{"compound": "α-quartz SiO2", "space_group": "P3221", "system": "As on Si's site next to C on Si's site, charge 0, spin 1/2, about C1 symmetry, nucleus: Si with 4 O at 1.61 to 1.62 Å, 3.18 Å from the atom with the most spin", "method": "PBEsol on HSE06 geometries", "remark": "this charge is never the stable one; the isotropic part lacks core polarization", "isotropic hyperfine constant a(²⁹Si) [MHz]": -5.20, "axial component b of the ²⁹Si hyperfine tensor (A∥ = a + 2b) [MHz]": -1.89}
{"compound": "bare Rh(111)", "system": "surface Rh atom (bonded to 9 Rh, and to N of the adsorbate; 0.2 Å above the adsorbate-free surface's top heavy atom; one of 2 alike) beside the adsorbed product of the step Hf(NMe2)4 → Hf(NMe2)3* + NMe2*, coverage 1.01 per nm²", "method": "r²SCAN on r²SCAN+rVV10 geometries", "remark": "the product may have lower forms", "Bader effective charge of rhodium in the ground state [e]": 0.09, "final-state Bader charge of Rh, including the core-hole charge [e]": -0.03, "max–min spread in initial-state Rh 3d5/2 chemical shifts among like atoms [eV]": 0.15}
{"compound": "gaseous Ta(OEt)2", "system": "name: diethoxotantalum", "method": "r²SCAN-D4//ωB97X-D3(BJ)", "remark": "a ground state's spin is unsure", "electronic energy difference E(quartet) − E(doublet) [eV]": 0.06}
{"compound": "Ru_6 cluster on the clean m-HfO2(-111) surface", "system": "minimum-energy configuration found, non-reacted with the surface", "method": "rev-vdW-DF2", "remark": "the same calculation in r2SCAN+rVV10 missed its lab check; rests on an intact structure that is metastable against reacting with the surface", "average adatom–adatom binding energy per atom of the cluster, isolated-adatom reference (positive = attractive) [eV]": 1.93, "adatom detachment energy (one atom, final state an isolated adatom) [eV]": 2.77}